Simulation summary

formula & theory & remark & hopping rate per path along the step edge, at its foot, at 25 °C [s⁻¹] & hopping rate per path along the step edge, at its foot, at 100 °C [s⁻¹] & hopping rate per path along the step edge, at its foot, at 250 °C [s⁻¹] & hopping rate per path along the step edge, at its foot, at 400 °C [s⁻¹] \\
\hline
Mo adatom at a close-packed step on Mo(110) with Ag at alternate step-edge sites & transition-state theory on r²SCAN+rVV10 & this method missed its lab check on barriers; the adatom is metastable, as it's lower once it enters or rearranges the surface; the slab's magnetism may be an artefact; the added element's arrangement is assumed & 0.022 & 14 & 22000 & 1.3e+06 \\
single adatom of Ni at a step of type A (square microfacet) on Co(0001) & transition-state theory on r²SCAN+rVV10 with RPBE's prefactor & this method missed its lab check on barriers & 520000 & 1.3e+07 & 4.8e+08 & 3.6e+09 \\
single Ir adatom at an A-type step on Ir(111) with 50% Ru in the edge row, at every other site & transition-state theory on r²SCAN+rVV10 with PBEsol's prefactor & this method missed its lab check on barriers; the slab's magnetism may be an artefact; the added element's arrangement is assumed & 1.1e-09 & 2.4e-05 & 2.2 & 1200 \\
isolated Co(ads) at step B (triangular microfacet) of Cu(111) & transition-state theory on r²SCAN+rVV10 & this method missed its lab check on barriers & 2.9e+06 & 4.6e+07 & 1e+09 & 5.9e+09 \\
single Rh adatom at an A-type step on Rh(111) with 50% Mn in the edge row, at every other site & transition-state theory on r²SCAN+rVV10 with PBEsol's prefactor & this method missed its lab check on barriers; the adatom is metastable, as it's lower once it enters or rearranges the surface; the added element's arrangement is assumed & 0.070 & 44 & 69000 & 4.1e+06 \\
Ru adatom on Ru(0001) at a B step with a triangular microfacet and Sn at every third edge site & transition-state theory on PBEsol & the same calculation in r2SCAN+rVV10 missed its lab check on barriers; functionals disagree on its spin; the added element's arrangement is assumed & 3.8e-08 & 0.00038 & 14 & 4700 \\